{"formula": "low-density a-InGaZnO4 (ρ = 5.53 g/cm³)", "case": "O atom (bonded to 1 Ga and 3 Zn; 3.12 Å from the defect) at interstitial H (charge -1; as a hydroxyl; nearest metals Zn at 2.4 Å, Zn at 2.5 Å, Zn at 2.7 Å, In at 3.2 Å and Ga at 3.3 Å)", "xc": "r²SCAN", "remark": "not checked against measurements; a learned potential made the glass; it may ionize in a larger cell; metals trap two of the electrons, and in HSE06 such forms are almost never as stable as charge +1; includes a lasting rearrangement of the glass; without the cell's charged background, about 0.2 eV higher per unit of positive charge; with the core hole its sign may differ", "O 1s BE shift (initial state only) vs. mean O BE of the defect-free film [eV]": 0.16, "initial-state chemical shift of the O 1s XPS binding energy from the same atom's defect-free value [eV]": -0.33}
{"formula": "a-InGaZnO (In:Ga:Zn = 2:3:1)", "case": "O atom (bonded to 3 Ga; 3.72 Å from the defect) at interstitial H (charge -1; as H on metal; nearest metals Ga at 1.6 Å, In at 2.2 Å, Ga at 3.0 Å, Zn at 3.0 Å and Ga at 3.3 Å)", "xc": "r²SCAN", "remark": "not checked against measurements; a learned potential made the glass; usually not the lowest form at this charge; includes a lasting rearrangement of the glass; without the cell's charged background, about 0.2 eV higher per unit of positive charge; with the core hole its sign may differ", "O 1s BE shift (initial state only) vs. mean O BE of the defect-free film [eV]": 0.84, "initial-state chemical shift of the O 1s XPS binding energy from the same atom's defect-free value [eV]": 0.03}
{"formula": "amorphous Ga-Zn-O with Ga:Zn = 5:1", "case": "O atom (bonded to 3 Ga; 3.31 Å from the defect) at an O vacancy (charge +2; the missing O was bonded to 2 Ga and 2 Zn; nearest metals Ga at 2.2 Å, Ga at 2.4 Å, Zn at 2.5 Å, Zn at 2.7 Å and Ga at 3.0 Å)", "xc": "r²SCAN", "remark": "not checked against measurements; a learned potential made the glass; includes a lasting rearrangement of the glass; without the cell's charged background, about 0.2 eV higher per unit of positive charge; with the core hole its sign may differ", "O 1s BE shift (initial state only) vs. mean O BE of the defect-free film [eV]": 0.98, "initial-state chemical shift of the O 1s XPS binding energy from the same atom's defect-free value [eV]": 0.17}
{"formula": "a-InGaZnO (In:Ga:Zn = 2:1:1)", "case": "O atom (bonded to 2 In, 1 Ga and 1 Zn; 3.83 Å from the defect) at interstitial H (charge -1; as a hydroxyl; nearest metals In at 2.6 Å, In at 2.6 Å, Ga at 2.6 Å, In at 3.0 Å and In at 3.1 Å)", "xc": "r²SCAN", "remark": "not checked against measurements; a learned potential made the glass; it may ionize in a larger cell; metals trap two of the electrons, and in HSE06 such forms are almost never as stable as charge +1; includes a lasting rearrangement of the glass; without the cell's charged background, about 0.2 eV higher per unit of positive charge; with the core hole its sign may differ", "O 1s BE shift (initial state only) vs. mean O BE of the defect-free film [eV]": 0.08, "initial-state chemical shift of the O 1s XPS binding energy from the same atom's defect-free value [eV]": -0.45}
{"formula": "a-InGaZnO (In:Ga:Zn = 3:2:1)", "case": "O atom (bonded to 3 In; 3.15 Å from the defect) at an O vacancy holding one H (charge +1; as H on metal; the missing O was bonded to 2 In, 1 Ga and 1 Zn; nearest metals Ga at 1.9 Å, Zn at 2.5 Å, In at 2.7 Å, In at 3.1 Å and In at 3.6 Å)", "xc": "r²SCAN", "remark": "not checked against measurements; a learned potential made the glass; without the cell's charged background, about 0.2 eV higher per unit of positive charge; with the core hole its sign may differ", "O 1s BE shift (initial state only) vs. mean O BE of the defect-free film [eV]": -0.19, "initial-state chemical shift of the O 1s XPS binding energy from the same atom's defect-free value [eV]": 0.10}
{"formula": "a-InGaZnO (In:Ga:Zn = 1:4:1)", "case": "O atom (bonded to 1 In and 2 Ga; 3.16 Å from the defect) at an O vacancy holding one H (charge +1; as H on metal; the missing O was bonded to 3 Ga; nearest metals Ga at 1.8 Å, Ga at 2.0 Å, Ga at 2.2 Å, Ga at 3.1 Å and Zn at 3.1 Å)", "xc": "r²SCAN", "remark": "not checked against measurements; a learned potential made the glass; without the cell's charged background, about 0.2 eV higher per unit of positive charge; with the core hole its sign may differ", "O 1s BE shift (initial state only) vs. mean O BE of the defect-free film [eV]": 0.46, "initial-state chemical shift of the O 1s XPS binding energy from the same atom's defect-free value [eV]": -0.01}
{"formula": "amorphous In-Ga-O with In:Ga = 2:1", "case": "O atom (bonded to 3 In and 1 Ga; 2.84 Å from the defect) at an O vacancy holding one H (charge +1; as H on metal; the missing O was bonded to 2 In and 1 Ga; nearest metals In at 2.0 Å, In at 2.1 Å, Ga at 2.8 Å, In at 3.1 Å and Ga at 3.2 Å)", "xc": "r²SCAN", "remark": "not checked against measurements; a learned potential made the glass; includes a lasting rearrangement of the glass; without the cell's charged background, about 0.2 eV higher per unit of positive charge; with the core hole its sign may differ", "O 1s BE shift (initial state only) vs. mean O BE of the defect-free film [eV]": 0.12, "initial-state chemical shift of the O 1s XPS binding energy from the same atom's defect-free value [eV]": -0.01}
{"formula": "a-InGaZnO (In:Ga:Zn = 5:1:6)", "case": "O atom (bonded to 1 In and 3 Zn; 3.04 Å from the defect) at an O vacancy holding one H (charge +1; as H on metal; the missing O was bonded to 1 In, 1 Ga and 1 Zn; nearest metals Ga at 1.8 Å, Zn at 2.0 Å, In at 2.5 Å, Zn at 3.3 Å and In at 3.8 Å)", "xc": "r²SCAN", "remark": "not checked against measurements; a learned potential made the glass; without the cell's charged background, about 0.2 eV higher per unit of positive charge; with the core hole its sign may differ", "O 1s BE shift (initial state only) vs. mean O BE of the defect-free film [eV]": 0.19, "initial-state chemical shift of the O 1s XPS binding energy from the same atom's defect-free value [eV]": 0.11}
{"formula": "amorphous In-Ga oxide (In:Ga = 3:1)", "case": "O atom (bonded to 3 In; 2.96 Å from the defect) at an O vacancy (charge 0; the missing O was bonded to 3 In; nearest metals In at 1.7 Å, In at 2.0 Å, In at 2.1 Å, In at 3.7 Å and In at 3.7 Å)", "xc": "r²SCAN", "remark": "not checked against measurements; a learned potential made the glass; the structure isn't a minimum in HSE06; it may ionize in a larger cell; with the core hole its sign may differ", "O 1s BE shift (initial state only) vs. mean O BE of the defect-free film [eV]": -0.57, "initial-state chemical shift of the O 1s XPS binding energy from the same atom's defect-free value [eV]": -0.04}
{"formula": "a-InGaZnO (In:Ga:Zn = 1:1:4)", "case": "O atom (bonded to 1 In and 3 Zn; 2.91 Å from the defect) at an O vacancy (charge 0; the missing O was bonded to 1 In, 1 Ga and 1 Zn; nearest metals Ga at 1.4 Å, Zn at 1.5 Å, In at 2.8 Å, Ga at 3.3 Å and Zn at 3.5 Å)", "xc": "r²SCAN", "remark": "not checked against measurements; a learned potential made the glass; with the core hole its sign may differ", "O 1s BE shift (initial state only) vs. mean O BE of the defect-free film [eV]": 0.23, "initial-state chemical shift of the O 1s XPS binding energy from the same atom's defect-free value [eV]": 0.02}
{"formula": "amorphous Ga-Zn-O with Ga:Zn = 1:2", "case": "O atom (bonded to 2 Ga and 1 Zn; to 2 Ga and 2 Zn without the defect; 2.81 Å from the defect) at an O vacancy holding two H (charge 0; as two H on metals; the missing O was bonded to 1 Ga and 3 Zn; nearest metals Zn at 1.6 Å, Ga at 1.9 Å, Zn at 1.9 Å, Zn at 3.0 Å and Zn at 3.2 Å)", "xc": "r²SCAN", "remark": "not checked against measurements; a learned potential made the glass; with the core hole its sign may differ", "O 1s BE shift (initial state only) vs. mean O BE of the defect-free film [eV]": 0.21, "initial-state chemical shift of the O 1s XPS binding energy from the same atom's defect-free value [eV]": -0.43}
{"formula": "amorphous In-Ga-Zn oxide (In:Ga:Zn = 2:1:2)", "case": "O atom (bonded to 1 Ga and 3 Zn; 2.88 Å from the defect) at an O vacancy holding one H (charge -1; as H on metal; the missing O was bonded to 1 In, 1 Ga and 2 Zn; nearest metals Ga at 1.5 Å, In at 1.9 Å, Zn at 2.2 Å, In at 3.0 Å and In at 3.6 Å)", "xc": "r²SCAN", "remark": "not checked against measurements; a learned potential made the glass; metals trap two of the electrons, and in HSE06 such forms are almost never as stable as charge +1; without the cell's charged background, about 0.2 eV higher per unit of positive charge; with the core hole its sign may differ", "O 1s BE shift (initial state only) vs. mean O BE of the defect-free film [eV]": 0.34, "initial-state chemical shift of the O 1s XPS binding energy from the same atom's defect-free value [eV]": 0.11}
{"formula": "amorphous In-Zn-O with In:Zn = 1:3", "case": "O atom (bonded to 1 In and 3 Zn; 3.01 Å from the defect) at an O vacancy (charge 0; the missing O was bonded to 1 In and 3 Zn; nearest metals Zn at 1.7 Å, In at 1.9 Å, Zn at 1.9 Å, Zn at 2.2 Å and Zn at 3.0 Å)", "xc": "r²SCAN", "remark": "not checked against measurements; a learned potential made the glass; it may ionize in a larger cell; with the core hole its sign may differ", "O 1s BE shift (initial state only) vs. mean O BE of the defect-free film [eV]": 0.15, "initial-state chemical shift of the O 1s XPS binding energy from the same atom's defect-free value [eV]": -0.04}
{"formula": "a-InGaZnO (In:Ga:Zn = 1:3:2)", "case": "O atom (bonded to 1 In, 2 Ga and 1 Zn; 2.70 Å from the defect) at an O vacancy holding one H (charge -1; as H on metal; the missing O was bonded to 1 In and 3 Ga; nearest metals Ga at 1.8 Å, Ga at 2.2 Å, In at 2.2 Å, Ga at 2.4 Å and Ga at 3.0 Å)", "xc": "r²SCAN", "remark": "not checked against measurements; a learned potential made the glass; metals trap two of the electrons, and in HSE06 such forms are almost never as stable as charge +1; includes a lasting rearrangement of the glass; without the cell's charged background, about 0.2 eV higher per unit of positive charge; with the core hole its sign may differ", "O 1s BE shift (initial state only) vs. mean O BE of the defect-free film [eV]": 0.40, "initial-state chemical shift of the O 1s XPS binding energy from the same atom's defect-free value [eV]": 0.05}
{"formula": "a-InGaZnO (In:Ga:Zn = 4:2:3)", "case": "O atom (bonded to 2 In and 1 Ga; 3.85 Å from the defect) at an O vacancy (charge 0; the missing O was bonded to 1 In, 1 Ga and 2 Zn; nearest metals Ga at 1.7 Å, Zn at 1.9 Å, Zn at 2.0 Å, In at 2.9 Å and Ga at 3.2 Å)", "xc": "r²SCAN", "remark": "not checked against measurements; a learned potential made the glass; with the core hole its sign may differ", "O 1s BE shift (initial state only) vs. mean O BE of the defect-free film [eV]": 0.20, "initial-state chemical shift of the O 1s XPS binding energy from the same atom's defect-free value [eV]": 0.17}
{"formula": "amorphous In2O3", "case": "O atom (bonded to 3 In; to 4 In without the defect; 2.83 Å from the defect) at interstitial H (charge +1; as a hydroxyl; nearest metals In at 2.5 Å, In at 2.6 Å, In at 2.7 Å, In at 2.7 Å and In at 2.7 Å)", "xc": "r²SCAN", "remark": "not checked against measurements; a learned potential made the glass; without the cell's charged background, about 0.2 eV higher per unit of positive charge; with the core hole its sign may differ", "O 1s BE shift (initial state only) vs. mean O BE of the defect-free film [eV]": 0.42, "initial-state chemical shift of the O 1s XPS binding energy from the same atom's defect-free value [eV]": 0.39}
{"formula": "amorphous In-Zn oxide (In:Zn = 1:1)", "case": "O atom (bonded to 3 In and 1 Zn; 3.40 Å from the defect) at an O vacancy (charge 0; the missing O was bonded to 2 In and 1 Zn; nearest metals Zn at 1.7 Å, In at 1.7 Å, In at 2.1 Å, In at 3.2 Å and In at 3.4 Å)", "xc": "r²SCAN", "remark": "not checked against measurements; a learned potential made the glass; with the core hole its sign may differ", "O 1s BE shift (initial state only) vs. mean O BE of the defect-free film [eV]": -0.06, "initial-state chemical shift of the O 1s XPS binding energy from the same atom's defect-free value [eV]": -0.05}
{"formula": "a-InGaZnO (In:Ga:Zn = 1:1:2)", "case": "O atom (neighbours Zn at 1.92 Å (which has 4 O), Zn at 2.01 Å (3 O), Zn at 2.07 Å (4 O), Zn at 2.14 Å (4 O); 2.5 Å from the defect) at an O vacancy holding one H (charge +1; as H on metal; the missing O was bonded to 1 In and 3 Zn; nearest metals Zn at 1.8 Å, In at 2.1 Å, Zn at 2.3 Å, Zn at 2.5 Å and Zn at 3.6 Å)", "xc": "r²SCAN", "remark": "not checked against measurements; a learned potential made the glass; without the cell's charged background, about 0.2 eV higher per unit of positive charge; with the core hole its sign may differ", "O 1s BE shift (initial state only) vs. mean O BE of the defect-free film [eV]": 0.71, "initial-state chemical shift of the O 1s XPS binding energy from the same atom's defect-free value [eV]": 0.71}
{"formula": "amorphous In-Ga-Zn oxide (In:Ga:Zn = 3:1:2)", "case": "O atom (bonded to 2 In and 1 Ga; 3.38 Å from the defect) at interstitial H (charge -1; as a hydroxyl; nearest metals Zn at 2.5 Å, Ga at 2.9 Å, In at 2.9 Å, Ga at 2.9 Å and In at 3.0 Å)", "xc": "r²SCAN", "remark": "not checked against measurements; a learned potential made the glass; it may ionize in a larger cell; metals trap two of the electrons, and in HSE06 such forms are almost never as stable as charge +1; without the cell's charged background, about 0.2 eV higher per unit of positive charge; with the core hole its sign may differ", "O 1s BE shift (initial state only) vs. mean O BE of the defect-free film [eV]": -0.47, "initial-state chemical shift of the O 1s XPS binding energy from the same atom's defect-free value [eV]": -0.17}
{"formula": "amorphous In-Ga-O with In:Ga = 1:1", "case": "O atom (neighbours Ga at 1.97 Å (which has 3 O), Ga at 1.98 Å (6 O), In at 2.08 Å (5 O), Ga at 2.28 Å (5 O); 2.54 Å from the defect) at an O vacancy holding two H (charge 0; as two H on metals; the missing O was bonded to 1 In and 2 Ga; nearest metals Ga at 1.9 Å, Ga at 2.0 Å, In at 2.2 Å, In at 3.5 Å and Ga at 3.7 Å)", "xc": "r²SCAN", "remark": "not checked against measurements; a learned potential made the glass; with the core hole its sign may differ", "O 1s BE shift (initial state only) vs. mean O BE of the defect-free film [eV]": 0.45, "initial-state chemical shift of the O 1s XPS binding energy from the same atom's defect-free value [eV]": 0.17}
{"formula": "amorphous In-Ga-Zn oxide (In:Ga:Zn = 1:3:6)", "case": "O atom (bonded to 2 Ga and 1 Zn; to 3 Ga and 1 Zn without the defect; 2.23 Å from the defect) at an O vacancy holding one H (charge +1; as H on metal; the missing O was bonded to 2 Ga and 1 Zn; nearest metals Ga at 1.8 Å, Zn at 2.3 Å, Ga at 2.3 Å, Zn at 3.1 Å and Ga at 3.1 Å)", "xc": "r²SCAN", "remark": "not checked against measurements; a learned potential made the glass; without the cell's charged background, about 0.2 eV higher per unit of positive charge; with the core hole its sign may differ", "O 1s BE shift (initial state only) vs. mean O BE of the defect-free film [eV]": 0.41, "initial-state chemical shift of the O 1s XPS binding energy from the same atom's defect-free value [eV]": 0.31}
{"formula": "amorphous In-Ga-O with In:Ga = 1:2", "case": "O atom (neighbours In at 2.08 Å (which has 6 O), In at 2.17 Å (6 O), In at 2.17 Å (5 O), In at 2.63 Å (5 O); 2.7 Å from the defect) at interstitial H (charge -1; as H on metal; nearest metals In at 1.8 Å, In at 2.0 Å, Ga at 2.8 Å, In at 3.0 Å and In at 3.6 Å)", "xc": "r²SCAN", "remark": "not checked against measurements; a learned potential made the glass; usually not the lowest form at this charge; includes a lasting rearrangement of the glass; without the cell's charged background, about 0.2 eV higher per unit of positive charge; with the core hole its sign may differ", "O 1s BE shift (initial state only) vs. mean O BE of the defect-free film [eV]": -0.62, "initial-state chemical shift of the O 1s XPS binding energy from the same atom's defect-free value [eV]": -0.59}
{"formula": "amorphous In-Zn-O with In:Zn = 5:1", "case": "O atom (bonded to 3 In and 1 Zn; 2.81 Å from the defect) (the higher in shift of 2 such) at an O vacancy holding one H (charge +1; as H on metal; the missing O was bonded to 4 In; nearest metals In at 2.2 Å, In at 2.3 Å, In at 2.5 Å, In at 2.7 Å and Zn at 2.9 Å)", "xc": "r²SCAN", "remark": "not checked against measurements; a learned potential made the glass; without the cell's charged background, about 0.2 eV higher per unit of positive charge; with the core hole its sign may differ", "O 1s BE shift (initial state only) vs. mean O BE of the defect-free film [eV]": 0.45, "initial-state chemical shift of the O 1s XPS binding energy from the same atom's defect-free value [eV]": 0.07}
{"formula": "amorphous In-Ga-Zn oxide (In:Ga:Zn = 1:2:1)", "case": "O atom (bonded to 3 In and 1 Zn; 3.65 Å from the defect) at an O vacancy holding one H (charge +1; as H on metal; the missing O was bonded to 1 In, 1 Ga and 1 Zn; nearest metals Ga at 1.7 Å, Zn at 1.9 Å, In at 2.9 Å, Zn at 3.5 Å and Ga at 3.5 Å)", "xc": "r²SCAN", "remark": "not checked against measurements; a learned potential made the glass; includes a lasting rearrangement of the glass; without the cell's charged background, about 0.2 eV higher per unit of positive charge; with the core hole its sign may differ", "O 1s BE shift (initial state only) vs. mean O BE of the defect-free film [eV]": 0.38, "initial-state chemical shift of the O 1s XPS binding energy from the same atom's defect-free value [eV]": 0.10}